DFT results

Q: What does DFT (PBEsol) give for triclinic In3AlSb4 [P-1] (ordered, space group C2/m, 42% unlike pairs)?
A: The density of states within about 0.4 eV of the Fermi level is 0.564 states/eV per atom.

Task: estimate the TPSS result for Hf2NbGe2 [P4/mbm].
Answer: volume 18.0 Å³ per atom

Task: estimate the SevenNet-l3i5 (machine-learned potential) result for orthorhombic BaSrPb4O6 [Amm2] (remark: without LO-TO splitting).
Answer: highest zone-center phonon frequency 445 cm⁻¹

Task: estimate the DFT (r2SCAN) result for monoclinic Bi3As5Te6 [Pm] (+1% isotropic strain within the (001) plane).
Answer: longest distance from Bi to its first shell of neighbours 3.231 Å and strain normal to the (001) plane -1.389 %

Task: estimate the DFT (PBEsol) result for trigonal VMo2Si3C6 [P3m1] (remark: doubtful: the average over energy may be far from the value at the Fermi level itself, and can even change the other way).
Answer: density of states within about 0.4 eV of the Fermi level 0.447 states/eV per atom

Q: What does r2SCAN-L give for trigonal TiMoReTe6 [P3m1] (remark: doubtful)?
A: The density of states within about 0.2 eV of the Fermi level is 0.399 states/eV per atom.

Q: What does DFT-LDA give for tetragonal zinc selenate (ZnSeO4) [I4_1/a]?
A: The computed smallest direct gap is 2.370 eV.

Q: What does DFT-LDA give for trigonal ZrV2Se4Te2 [P3m1] (FM)?
A: The computed band gap is 0.00 eV.

Q: What does LAK give for CoPtAs [P4/nmm]?
A: The density of states within about 0.2 eV of the Fermi level is 0.275 states/eV per atom.

Q: What does DFT (PBEsol) give for tetragonal Sc5Pt4Sn [P4/mmm] (uniaxial strain ε = +1.6% along [100])?
A: The computed band gap is 0.00 eV.

Task: estimate the DFT (PBEsol) result for Fe2SbO [I41/amd] (on the lattice of Fe2BiO).
Answer: net magnetic moment 0.00 μB per atom

Q: What does DFT (PBEsol) give for cubic PuRu [Pm-3m] (uniaxial strain ε = +2.4% along [110]) (remark: doubtful)?
A: The lowest optical phonon at the zone centre (negative if imaginary) is 116.6 cm⁻¹.

Task: estimate the r2SCAN+D3(BJ) result for trigonal TiZrPtS6 [P3m1] (remark: doubtful: it includes the strain energy of another functional's geometry).
Answer: formation energy -1.31 eV per atom

Task: estimate the N12 result for trigonal Ge2Sn4Se5Te [P3m1] (applied [1-100]–[11-20] shear of +3%).
Answer: energy relative to the unstrained cell 2.083 meV/atom and shear stress 0.832 GPa

Q: What does v2-sregTM give for tetragonal SrFe2Se4 [I4/m] (+1.6% isotropic strain within the (001) plane)?
A: The net magnetic moment is 0.63 μB per atom.

Q: What does vdW-DF give for PbZn4S5 [I4/mmm]?
A: The volume is 20.5 Å³ per atom.